Q: What does r²SCAN+rVV10 give for a parallel-plate capacitor of wurtzite-type Al0.67Sc0.33N(0001) with both Ni(111) plates grounded (8 cation planes, ordered zigzag-chain alloy, strained fcc Ni (film lattice), sharp single-domain model, interface the polarization arrow points at) (remark: not checked against measurements)?
A: The areal density of Sc(film)–Ni(electrode) contacts is 16.9 per nm², the shortest Sc(film)–Ni(electrode) distance is 2.56 angstrom and the average Sc–Ni contact length (Sc in the film, Ni in the electrode) is 3.04 angstrom.